crystal & case & method & remark & result \\
\hline
low-density a-InGaZnO₄ (ρ = 5.53 g/cm³) & O atom (bonded to 1 In and 2 Ga at 1.88 to 2.24 Å), pristine, quenched model 8 & LAK on r²SCAN geometries & such values missed their lab check; a learned potential made the glass & quadrupole coupling C_Q of ¹⁷O 2.99 MHz \\
transfer of one hydrogen atom from CH₃OH* to the surface, leaving CH₃O*, on Ru(0001) initially covered with 1.3 EtCp groups/nm² & lateral cell area: 1.59 nm² & rev-vdW-DF2 & not checked against measurements & reaction energy (each species adsorbed separately) -0.63 eV \\
glassy Ga₂O₃ & 14 O atoms (those within 4 Å of the defect) at an O vacancy holding one H (charge +1; as H on metal; the missing O was bonded to 4 Ga; nearest metals Ga at 1.8 Å, Ga at 2.1 Å, Ga at 2.2 Å, Ga at 2.3 Å and Ga at 3.4 Å) & DFT (r2SCAN) & not checked against measurements; a learned potential made the glass; without the cell's charged background, about 0.2 eV higher per unit of positive charge & mean initial-state O 1s binding-energy shift (relative to the same atoms without the defect) 0.29 eV \\
cyclo-[CH(SiCl₂)CHCHCHCH] on Si-terminated NbSi₂(101̄2) & - & rev-vdW-DF2 & - & shortest bond from adsorbate Si to surface Nb 2.63 Å; shortest bond from adsorbate Si to surface Si 2.92 Å; shortest bond from adsorbate Cl to surface Nb 2.77 Å; shortest bond from adsorbate C to surface Si 1.94 Å; shortest bond from adsorbate C to surface Nb 2.73 Å; longest Cl-Si bond length within the adsorbate 2.27 Å \\
gaseous MoCl4(NEt2)⁺ & singlet, cation of: tetrachloro(diethylamido)molybdenum & ωB97M-V//ωB97X-D3(BJ) & the ion is at best metastable & electronic energy of the triplet relative to the singlet 0.35 eV \\
(771) grain boundary (Σ = 99, symmetric tilt about [11̄0]) in f.c.c. silver & - & DFT (r2SCAN) & a lower structure may exist; may depend on the cell's size & radius of the largest interstitial hole, to the nearest nucleus 2.27 Å \\
(110) SrTiO₃/BaZrO₃ perovskite SL & 1 and 1 cation planes in turn, stress-free, space group Fmm2, pseudocubic axes a ≤ b, single domain at 0 K and fixed strain & DFT (PBEsol) & the same calculation in r2SCAN+rVV10 missed its lab check; the cell is polar, so this may be a frozen ferroelectric's response; omits the quantum motion that keeps real SrTiO3 non-polar & mean static permittivity 52.6; static permittivity normal to the layers 63.0; static permittivity along a 62.8; static permittivity along b 62.8; static permittivity along c 32.0 \\
amorphous In-Ga-Zn oxide (In:Ga:Zn = 1:1:2) & In atom (neighbours O at 2.11, 2.16, 2.20, 2.25, 2.25 and 2.26 Å; nearest metal Zn at 3.03 Å; 4.66 Å from the defect) at an O vacancy (charge +1; the missing O was bonded to 1 In, 1 Ga and 2 Zn; nearest metals Ga at 1.7 Å, Zn at 2.2 Å, In at 2.4 Å, Zn at 2.9 Å and Ga at 3.2 Å) & HSE06 on r²SCAN geometries & a learned potential made the glass; this form is never the stable one in HSE06 & net s spin on the atom (in its PAW sphere) 0.002 electrons; net p spin on the atom (in its PAW sphere) 0.002 electrons; net d spin on the atom (in its PAW sphere) 0.001 electrons \\
reaction Cu(hfac)(cod)* → Cu(cod)* + hfac* on Cu(111) & cod: 1,5-cyclooctadiene, hfac: hexafluoroacetylacetonate & RPBE//rev-vdW-DF2 & this method puts whole depositions too far uphill & reaction energy (each species adsorbed separately) 0.00 eV \\
hydroxylated m-HfO₂(1̄11) with terminal and bridging OH coverages of 2.3 and 2.3 nm⁻² & surface O atom (bonded to 3 Hf, and to Si of the adsorbate; 1.3 Å below the adsorbate-free surface's top heavy atom) beside reacted SiCl2 (split into ClSi (on Hf and O) and Cl (on Hf)), θ = 0.76 nm⁻² & HSE06 ΔSCF on r²SCAN+rVV10 geometries & its lab check passed, but had no case like this; other products may be lower & core-level O 1s binding energy (from the vacuum level of the adsorbate-free surface, calibrated to one measured line) 536.21 eV; core-level O 1s binding-energy shift (relative to the substrate's own line) 1.01 eV \\
Ag substituting for one Ir atom at a depth of 4.4 Å in Ir(111) & - & rev-vdW-DF2 & - & height of Ag above the clean surface's top atoms -4.39 Å; displacement of Ag from the lattice site 0.01 Å; distance from Ag to the nearest Ir 2.77 Å; Bader charge of Ag 0.13 e; largest displacement of a host atom 0.06 Å \\
Si-Cl bond scission by HF in the halogen-etched Si model cluster SiH(SiH₃)₂-Cl in water & extra explicit waters: 3, etchant: 1 M, mechanism: associative & PBE0-D3(BJ)/SMD//B3LYP-D4 & this method missed its lab check; the change with temperature is unreliable & log10 of the Eyring rate per bond in s⁻¹ (80 °C, 1 mol/L of etchant) 6.0 \\
amorphous WO₃ with 4.1 × 10¹⁴ OH/cm² (model of W native oxide) & reaction butanal → C4H7O* + H* (as an enolate), slab cell with a surface area of 1.46 nm² & r²SCAN+rVV10 & this method missed its lab check on barriers; a lower path may exist; one patch of a glass that a learned potential made & activation barrier (from the adsorbed state) 1.30 eV; transition-state energy (relative to the separated reactants) 0.22 eV \\
non-polar orthorhombic (Pbcn) Hf0.5Zr0.5O2 with La on 3.12% of the cation sites and Ta on 3.12% of the cation sites & stress-free, one quasi-random Hf15Zr15LaTaO64 cell & r²SCAN+rVV10 & - & mean Bader charge of La 2.17 e; mean Bader charge of Hf 2.73 e; mean Bader charge of Zr 2.70 e; mean Bader charge of Ta 3.05 e; mean Bader charge of O -1.36 e \\
bare α-Al₂O₃ (0001) substrate & Si atom (bonded to 3 O of the surface) of reacted SiF2 (split into Si (on O) and 2 × F (on Al)), θ = 0.73 nm⁻² & PBEsol ΔSCF on r²SCAN+rVV10 geometries & its lab check passed, but had no case like this; other products may be lower & core-level Si 2p3/2 binding energy (from the vacuum level of the adsorbate-free surface, calibrated to one measured line) 106.49 eV \\
gas-phase dissociative electron attachment e⁻ + SnCl3(OPh) → SnCl2(OPh) + Cl⁻ & - & PBE0-D3(BJ)//ωB97X-D3(BJ) & not checked against measurements & thermochemical threshold energy at 0 K -0.25 eV \\
diffusion of the Co self-interstitial in bulk fluorite CoSi2 & - & DFT (r2SCAN) & not checked against measurements & migration barrier 2.70 eV \\
K atom dissolved interstitially in amorphous SrTiO₃ & q = +1, cell-to-cell mean & DFT (r2SCAN) & not checked against measurements; a learned potential made the glass; a lower path may be missing & barrier to migrate 10 Å from its lowest site 2.23 eV \\
HCl adsorbed on hydroxylated rutile SnO2(110), with 4.7 terminal OH and 4.7 bridging OH per nm² & coverage 0.78 per nm², intact & RPA+rSE@PBEsol//r²SCAN+rVV10 & not checked against measurements; depends on the slab's thickness; at best metastable, as a reacted form is lower in r2SCAN+rVV10 & adsorption energy (negative if bound) -0.36 eV \\
the 180° domain wall on (31-40) in wurtzite AlN & an IDB* with a kink every 3½ cells, whose step moves those kinks, at -2% biaxial strain across the polar axis & DFT (PBEsol) & not checked against measurements & wall energy 310.7 mJ/m²; barrier for the whole wall to move one step 167.6 mJ/m²; change in polarization across the wall 287.4 μC/cm² \\
the product complex of the gas-phase reaction CH3CH2SH + Si(OH)3(Si(OH)3) → SiH(OH)3 + Si(OH)3(SCH2CH3) & singlet; second reactant: a molecular model of an oxygen vacancy, which is an Si-Si bond; surface modeled: silica & ωB97X-D3(BJ) & - & entropy at 298 K and 1 bar relative to the separated reactants -182.0 J/(mol K); total Hirshfeld charge on the first reactant's atoms -0.12 e \\
bare TiN(100) & reaction Ru(chd)(CO)3 → C9H7O3Ru* + H* (by C-H scission, on the surface's metal atoms; Ru(chd)(CO)3 = tricarbonyl(1,3-cyclohexadiene)ruthenium) at a full inhibitor layer of butanal (bound by butanal → C4H7O* + ½ H2; 5.6 per nm²), less one molecule per cell,, 1.78 nm² cell & optB88-vdW//r²SCAN+rVV10 & not checked against measurements; a product has no bond to the surface, and might desorb & reaction energy (from the separated reactants to the adsorbed products) 1.20 eV \\
cubic In₂O₃ & F_O-N_O, most favourable atomic arrangement for each defect charge & DD-r²SCAN & the pair may not be bound; its two charges lie on unlike sites or axes; not checked against measurements & transition level above valence band (+2/+1) 1.51 eV; pressure coefficient of the transition level's height above the valence band (+2/+1) -3 meV/GPa; pressure coefficient of the transition level's depth below the conduction band (+2/+1) 38 meV/GPa \\
aqueous reaction with reactants HF and SiF₂(NH₂)₂ and products NH₃ and SiF₃(NH₂) & 1 M in pure H2O, no dissociation, no explicit solvent waters & PBE0-D3(BJ)/SMD//B3LYP-D4 & checked against only a few measurements; the continuum hydrates HF too weakly & Gibbs energy of reaction at 25 °C -60.2 kJ/mol \\